Simulation summary

Formula	Case	Theory	Remark	Water coverage [H2O per nm²]
(210) surface of centrosymmetric antipolar orthorhombic ZrO₂ (Pbca)	long lattice axis a, μ_H2O of -1.0 eV relative to the gas-phase molecule's energy at 0 K, lowest termination found	r2SCAN+rVV10	not checked against measurements	8.1
the (100) surface of rock salt (Fm-3m) GaN	with water at a chemical potential of -1.5 eV from a free molecule's energy at 0 K, lowest termination found	r2SCAN+rVV10	not checked against measurements	5.6
the (110) surface of rock salt (Fm-3m) AlN	with water at a chemical potential of -1.5 eV from a free molecule's energy at 0 K, lowest termination found	r2SCAN+rVV10	not checked against measurements	10.9